Task: estimate the r²SCAN result for tetragonal AgAl4 in I4/m, No. 87.
Answer: resistivity times mean free path, ρλ (along c) 6.406 10⁻¹⁶ Ω m²